Cu₄PtO₅ in P2/m
functional: r²SCAN+U
average QTAIM charge of Cu: 1.08 e
average QTAIM charge of Pt: 0.99 e
average QTAIM charge of O: -1.06 e

V5WRu6 in P2/m
functional: r2SCAN
number of 3d electrons per vanadium atom in filled states: 3.8
band center ε_3d − E_F of occupied V states: -2.43 eV
number of 5d electrons per tungsten atom in filled states: 4.9
band center ε_5d − E_F of occupied W states: -3.14 eV
number of 4d electrons per ruthenium atom in filled states: 7.3
band center ε_4d − E_F of occupied Ru states: -3.17 eV

Mg₄Ir₇Si₆ in Im3̄m
functional: r2SCAN
imaginary part of the dielectric constant due to interband transitions at 0.5 eV: 46
imaginary part of the dielectric constant due to interband transitions at 0.75 eV: 24
imaginary part of the dielectric constant due to interband transitions at 1 eV: 18
imaginary part of the dielectric constant due to interband transitions at 1.25 eV: 13
imaginary part of the dielectric constant due to interband transitions at 1.5 eV: 12
imaginary part of the dielectric constant due to interband transitions at 2 eV: 13

Ba3AuZn in P21/m
functional: r2SCAN
elastic modulus c46: 0.4 GPa